Calculated properties

Crystal; Symmetry; Method; Remark; Result
NaHoSiO₄; Pnma; r²SCAN shifted to the HSE06 gap; 4f levels left out; "E_onset (direct absorption, α = 1/μm) 6.68 eV; calculated excess of the optical onset over the energy gap 0.62 eV; E_onset (direct absorption, α = 10/μm) 7.48 eV; optical absorption coefficient for vertical transitions at a wavelength of 589 nm 0.00 per μm; ideal solar conversion efficiency of a 0.5 micron thick PV cell without phonon-assisted absorption 0.0 %"
Mn2Fe2NiIrGa2; P-4m2; r2SCAN; -; electronic density of states N(EF) with SO coupling 0.62 per eV per atom
lanthanum cobalt tin silicide La₂Co₂SnSi; P4mm; r2SCAN; -; "principal component of the electric field gradient at the silicon site 0.71 ×10²¹ V/m²; EFG asymmetry (Si) 0.00"
C₁₁H₁₂F₃NO₂; P2₁; r²SCAN+rVV10 shifted to the HSE06 gap; -; "E_onset (direct absorption, α = 1/μm) 5.40 eV; calculated excess of the optical onset over the energy gap 0.22 eV; E_onset (direct absorption, α = 10/μm) 5.43 eV; optical absorption coefficient for vertical transitions at a wavelength of 589 nm 0.00 per μm; ideal solar conversion efficiency of a 0.5 micron thick PV cell without phonon-assisted absorption 0.0 %"
Cu₂CdSnSe₂S₂; C2; GW (G0W0 from HSE06); -; "quasiparticle weight at the valence band maximum 0.73; quasi-particle pole strength at the conduction band bottom 0.78"
potassium neptunium tungsten oxide K₂NpW₃O₁₂; R3̄m; r2SCAN; -; volume 16.4 Å³/atom
C2H10Br2N4OS2; P2/c; r²SCAN+rVV10 shifted to the HSE06 gap; -; "E_onset (direct absorption, α = 1/μm) 4.53 eV; calculated excess of the optical onset over the energy gap 0.07 eV; E_onset (direct absorption, α = 10/μm) 5.29 eV; optical absorption coefficient for vertical transitions at a wavelength of 589 nm 0.00 per μm; ideal solar conversion efficiency of a 0.5 micron thick PV cell without phonon-assisted absorption 0.0 %"
ZrV(PO₄)₂; C2/m; r²SCAN+U shifted to the HSE06 gap; -; "RI at 589 nm (along b) 1.79; RI (589 nm, ⊥ bc plane) 1.85; nc(589 nm) 2.02"